Simulation summary

formula  case  functional  remark  post-reaction slab LUMO (vs. vacuum, any volatile product removed) [eV]
H-saturated Si(100)-2×1 (two H per dimer, one on each Si)  reaction Si-H* + GaEt3 → Si-GaEt2* + C2H6 (ligand exchange on a hydrogen-ended surface), 1.18 nm² cell  r2SCAN+rVV10  its k-points omit Γ, so the gap may be too wide  -3.26